First-principles data

Calculations on InAlPBi (P3m1) (on the lattice of InAlPSb) with DFT-r2SCAN yield an arithmetic mean of the Voigt and Reuss shear moduli of 27.25 GPa, a polycrystalline Young's modulus (Hill) of 71.81 GPa, an elastic tensor component C11 of 107.0 GPa, an elastic tensor component C12 of 51.33 GPa, an elastic tensor component C13 of 35.96 GPa and an elastic tensor component C33 of 130.8 GPa. Calculations on Hf3Zn5 (Pmmm) with SevenNet-l3i5 (machine-learned potential) yield an arithmetic mean of the Voigt and Reuss shear moduli of 26.03 GPa, a polycrystalline Young's modulus (Hill) of 72.04 GPa, an isotropic Poisson ratio (VRH) of 0.384, a vL (polycrystal) of 3.675 km s⁻¹, a vt (polycrystal) of 1.597 km s⁻¹ and a Debye temperature from elastic wave velocities of 206.7 K. Calculations on Ba1 Ni1 O5 Pd1 Y1 (P4mm) with PET-OMat-S (machine-learned potential) yield an arithmetic mean of the Voigt and Reuss shear moduli of 47.35 GPa, a polycrystalline Young's modulus (Hill) of 125.7 GPa, an elastic tensor component C11 of 240.9 GPa, an elastic tensor component C12 of 131.3 GPa, an elastic tensor component C13 of 64.81 GPa and an elastic tensor component C33 of 148.2 GPa. With SevenNet-0 (machine-learned potential), we obtain for Li2 Te3 U1 (C2/m) an arithmetic mean of the Voigt and Reuss shear moduli of 13.62 GPa, a polycrystalline Young's modulus (Hill) of 35.09 GPa, an isotropic Poisson ratio (VRH) of 0.288, a vL (polycrystal) of 2.689 km s⁻¹, a vt (polycrystal) of 1.468 km s⁻¹ and a Debye temperature from elastic wave velocities of 160.9 K. With rigid-ion Morse (force field), we obtain for Mg2 O7 Sr1 Ti2 (Cm) (Cm chemical order, 50% hetero-pairs) an arithmetic mean of the Voigt and Reuss shear moduli of 57.60 GPa, a polycrystalline Young's modulus (Hill) of 149.9 GPa, a maximum phonon frequency at Γ (simulation cell) of 848.4 1/cm, an isotropic Poisson ratio (VRH) of 0.301, a vL (polycrystal) of 7.054 km s⁻¹ and a vt (polycrystal) of 3.764 km s⁻¹. Calculations on MgHgZnSe3 (Imm2) with SevenNet-l3i5+D3(BJ) (machine-learned potential) yield an arithmetic mean of the Voigt and Reuss shear moduli of 14.19 GPa, a polycrystalline Young's modulus (Hill) of 38.95 GPa, an isotropic Poisson ratio (VRH) of 0.372, a vL (polycrystal) of 3.526 km s⁻¹, a vt (polycrystal) of 1.591 km s⁻¹ and a Debye temperature from elastic wave velocities of 180.2 K. Calculations on Al2 Mg1 O6 Pb1 (R3) (lattice fixed to that of MgAl2GeO6) with MACE-MPA-0 (machine-learned potential) yield an arithmetic mean of the Voigt and Reuss shear moduli of 107.9 GPa, a polycrystalline Young's modulus (Hill) of 284.9 GPa, an elastic tensor component C11 of 464.0 GPa, an elastic tensor component C12 of 244.9 GPa, an elastic tensor component C13 of 174.5 GPa and an elastic tensor component C33 of 324.7 GPa. With MACE-MPA-0 (machine-learned potential), we obtain for As1 B4 P1 Sb2 (Amm2) (under 1 GPa) an arithmetic mean of the Voigt and Reuss shear moduli of 51.90 GPa, a polycrystalline Young's modulus (Hill) of 138.7 GPa, an isotropic Poisson ratio (VRH) of 0.336, a vL (polycrystal) of 6.298 km s⁻¹, a vt (polycrystal) of 3.128 km s⁻¹ and a Debye temperature from elastic wave velocities of 420.4 K. Calculations on Fe1 Ni9 Ti2 (P4/mmm) with EAM (force field) yield an arithmetic mean of the Voigt and Reuss shear moduli of 62.87 GPa, a polycrystalline Young's modulus (Hill) of 165.3 GPa, an elastic tensor component C11 of 197.9 GPa, an elastic tensor component C12 of 122.1 GPa, an elastic tensor component C13 of 129.1 GPa and an elastic tensor component C33 of 183.0 GPa. Calculations on Al1 Fe7 (I4/mmm) with DFT-r2SCAN (remark: doubtful) yield an arithmetic mean of the Voigt and Reuss shear moduli of 67.22 GPa, a polycrystalline Young's modulus (Hill) of 177.9 GPa, an elastic tensor component C11 of 292.7 GPa, an elastic tensor component C12 of 83.02 GPa, an elastic tensor component C13 of 133.4 GPa and an elastic tensor component C33 of 229.0 GPa. With DFT-r2SCAN, we obtain for Pt4 Sb4 Zr3 (I-42m) an arithmetic mean of the Voigt and Reuss shear moduli of 52.96 GPa, a polycrystalline Young's modulus (Hill) of 139.0 GPa, an elastic tensor component C11 of 182.3 GPa, an elastic tensor component C12 of 95.41 GPa and an elastic tensor component C13 of 93.46 GPa. With DFT-PBEsol, we obtain for K1 Li3 O12 Ta4 (Im-3) an arithmetic mean of the Voigt and Reuss shear moduli of 114.6 GPa, a polycrystalline Young's modulus (Hill) of 270.0 GPa, an elastic tensor component C11 of 361.4 GPa, an elastic tensor component C12 of 29.22 GPa and an elastic tensor component C44 of 89.02 GPa.